Calculated properties

r2SCAN run on Mg₂Pt₃Zn [No. 65] finished: Im ε_inter at ħω = 3 eV = 11, Im ε_inter at ħω = 5 eV = 5.6
r2SCAN run on LaRh₂Ga₃ [No. 63] finished: Im ε_inter at ħω = 3 eV = 9.9, Im ε_inter at ħω = 5 eV = 8.4